r2SCAN+D4 gives Bi2Ge4Se7 in R-3m, no. 166 a mean atomic volume of 26.4 Å3/atom.